[harmonic transition-state theory on optB88-vdW//rev-vdW-DF2] CH₂CHCCH₂* + O* → CH₂CHCCH* + OH* step on the (211) surface of Rh (remark: the same calculation in rev-vdW-DF2 missed its lab check on barriers): 200 °C forward rate constant per site at unit coverages, log10(k/s⁻¹) = 3.4, 300 °C forward rate constant per site at unit coverages, log10(k/s⁻¹) = 5.0, 400 °C forward rate constant per site at unit coverages, log10(k/s⁻¹) = 6.2, log10 of the reverse rate coefficient in s⁻¹ per surface site at 300 °C, for unit coverages of the reacting species = 0.3
[harmonic transition-state theory on r2SCAN+rVV10//rev-vdW-DF2] the reaction MoOCl4* + SiH3* → MoOCl3* + SiH3Cl* on Si-terminated hexagonal MoSi2(10-11) (remark: the same calculation in rev-vdW-DF2 missed its lab check on barriers; close to its periodic image, so may depend on the cell's size; only an estimate, as no saddle converged; further bonds break past the saddle): 200 °C forward rate constant per site at unit coverages, log10(k/s⁻¹) = -8.3, 300 °C forward rate constant per site at unit coverages, log10(k/s⁻¹) = -4.6, 400 °C forward rate constant per site at unit coverages, log10(k/s⁻¹) = -2.1, log10 of the reverse rate coefficient in s⁻¹ per surface site at 300 °C, for unit coverages of the reacting species = -1.3